DFT results

Calculations on As on Ga's site next to interstitial H in zinc-blende GaAs in F-43m (charge -1, C3v symmetry, local vibrational mode: the highest of 2, mainly a stretch of As-H) with DFT-r2SCAN yield a harm. freq. of 1870 cm⁻¹, a harmonic wavenumber for a supercell of 64 lattice sites with single-k-point sampling of 1878 cm⁻¹ and a harmonic vibrational frequency of the deuterated defect (H → D) of 1330 cm⁻¹.
Calculations on an O atom (bonded to 2 In and 2 Zn; 3.36 Å from the defect) (the higher in coupling of 2 such) at an O vacancy (charge +2; the missing O was bonded to 2 In and 2 Zn; nearest metals Zn at 2.3 Å, Zn at 2.3 Å, In at 2.7 Å, In at 3.0 Å and Zn at 3.0 Å) in a-In-Zn-O (cation ratio In:Zn = 1:2) with LAK on r²SCAN geometries (remark: such values missed their lab check; a learned potential made the glass) yield a ¹⁷O quadrupole coupling constant (C_Q) of 1.97 MHz.
With HISS + transition-state theory with r²SCAN prefactors, we obtain for an O vacancy capturing one H in amorphous In-Nb-O (In:Nb = 5:1) (averaged over sites) (remark: a learned potential made the glass; not checked against measurements) a log10 of the rate in Hz at 100 °C for the lowest-barrier hop that takes H off a metal and into a hydroxyl, charge +1 of -5.5, a log10 of the rate in Hz at 250 °C for the lowest-barrier hop that takes H off a metal and into a hydroxyl, charge +1 of -0.1 and a log10 of the rate in Hz at 400 °C for the lowest-barrier hop that takes H off a metal and into a hydroxyl, charge +1 of 2.9.
Calculations on an O atom (neighbours In at 2.05 Å (which has 5 O), Zn at 2.05 Å (4 O), In at 2.08 Å (5 O); 2.72 Å from the defect) at an O vacancy with one H 3.7 Å away (charge -1; as H on metal; the missing O was bonded to 1 In and 2 Zn; the metals nearest to the vacant site are Zn at 1.7 Å, In at 1.8 Å, Zn at 1.8 Å, Zn at 3.0 Å and In at 3.4 Å) in a-In-Zn-O (cation ratio In:Zn = 2:1) with r²SCAN ΔSCF (remark: not checked against measurements; a learned potential made the glass; it may ionize in a larger cell; metals trap two of the electrons, and in HSE06 such forms are almost never as stable as charge +1; without the cell's charged background, about 0.2 eV higher per unit of positive charge) yield an O 1s chemical shift in binding energy, referenced to the average of all O sites in the defect-free film of -0.29 eV.
Calculations on Hf in place of one N atom in the top plane of the TiN(100) surface (Hf relaxes off the site) with r²SCAN+rVV10 on rescaled rev-vdW-DF2 geometries (remark: the same calculation in rev-vdW-DF2 missed its lab check on pure metals; metastable, as the impurity lies lower away from the site) yield an energy to substitute Hf for N, with Hf from Hf(s) and N released as gaseous NH3 minus 3/2 H2 of 5.62 eV and an energy of the impurity at this site relative to the same kind of site 4.3 Å deep (negative means more stable here) of -6.27 eV.
With HSE06 ΔSCF on r²SCAN geometries, we obtain for an O atom (neighbours Ga at 1.85 Å (which has 4 O), In at 2.08 Å (6 O), In at 2.14 Å (5 O), In at 2.59 Å (5 O)) in non-crystalline In–Ga–Zn oxide with [In]:[Ga]:[Zn] = 3:1:1 (melt-quench model no. 8, without defects) (remark: not checked against measurements; a learned potential made the glass) an O 1s chemical shift in binding energy, referenced to the average of all O sites in the defect-free film of 0.69 eV.
Calculations on the reaction SiIOCH(CH2N(CH3)2)(CH3)* → SiOCH(CH2N(CH3)2)(CH3)* + I* on Ni/Si-terminated NiSi(010) (axes b < a < c) with rev-vdW-DF2 (remark: this method missed its lab check) yield an E_TS − E_IS, with the adsorbed reactant as initial state of 0.23 eV.
Calculations on randomly placed S atoms on W sites in W in Im-3m (12.0 per 100 lattice sites, atoms at rest, averaged over directions) with LDA + Kubo-Greenwood on PBEsol geometries (remark: spin-orbit coupling, which is left out, would probably raise it; not fully relaxed) yield an electrical resistivity in the T → 0 limit of 101 micro-ohm cm and a residual resistivity per unit defect concentration of 8.4 μΩ cm per % of sites.